r²SCAN+rVV10 predicts that the (210) surface of Cd3ZnTe2Se2 (Pmn21) has a surface formation energy of 0.36 J/m^2.